Computed values

- IrP3O9 (space group Cc): r2SCAN occupation n_5d per Ir atom 7.0, DOS-weighted average of E − E_VBM over occupied Ir 5d states -2.00 eV, occupation n_3p per P atom 1.0, DOS-weighted average of E − E_VBM over occupied P 3p states -7.64 eV, occupation n_2p per O atom 4.8, DOS-weighted average of E − E_VBM over occupied O 2p states -5.36 eV
- La3PtNTe (space group P2_1/m): r2SCAN+rVV10 lightness (L*) 57, a* value -2, CIELAB b* -6, CIELAB chroma C* 6
- Rb2NaRhCl6 (space group P-3m1): r2SCAN+rVV10 shifted to the HSE06 gap n(E ⊥ c) at 589 nm 1.82, index of refraction along c at a wavelength of 589 nm 1.81
- BaSrAu3 (space group Cmcm): r2SCAN modulus of the strontium nuclear quadrupole coupling e²Qq/h 7.63 MHz, highest zero-field quadrupole resonance frequency of the Sr nuclei 1.27 MHz
- ZnSe2O5 (space group C2/c): r2SCAN hole effective mass m_h* at 9° to the [10−1] axis 1.7 m0, hole effective mass m_h* at 11° to the [101] axis 2.3 m0, hole effective mass along the b axis 3.7 m0
- CsLi2YI6 (space group P1): r2SCAN+rVV10 mean atoms-in-molecules (AIM) basin volume for Cs 41.3 Å^3, mean atoms-in-molecules (AIM) basin volume for Li 4.3 Å^3, mean atoms-in-molecules (AIM) basin volume for Y 16.1 Å^3, mean atoms-in-molecules (AIM) basin volume for I 55.5 Å^3
- TlSmW2O8 (space group C2/c): r2SCAN (remark: 4f levels left out) energy above the ground-state hull 0.0 meV atom⁻¹, density 8.57 g/cc, ΔH_f (incl. SOC) -2.549 eV per atom
- Hf2Cu2Sn (space group Cmmm): r2SCAN imaginary part of the interband dielectric function at 3 eV 14, imaginary part of the interband dielectric function at 5 eV 9.2